DFT results

At the PBEsol+DMFT level, O1-nickel dioxide (P-3m1) (-0.8% uniaxial strain along [1-100]) shows a maximum PM-phase persistent d-shell moment of 0.040 Bohr magnetons and a largest instantaneous d-shell magnetic moment of 1.190 Bohr magnetons. At the LDA level, mercurous fluoride (P63mc) (remark: doubtful: it includes the strain energy of another functional's geometry) shows an E − E(I4/mmm) of 295.2 meV/atom. According to PET-MAD-S 1.6 (machine-learned potential), CuAlSeS (P-4) has a C44 of 43.63 GPa, a Hill-averaged Poisson ratio of 0.315, a longitudinal wave velocity of the polycrystalline aggregate of 5.245 km/s, a polycrystalline transverse sound velocity of 2.728 km/s and a ΘD (elastic) of 335.2 K. According to r2SCAN, Pd6Si (P4/mmm) (at 4 GPa) has an electronic DOS in a window of about ±0.2 eV centered on the Fermi energy of 0.478 states/eV per atom.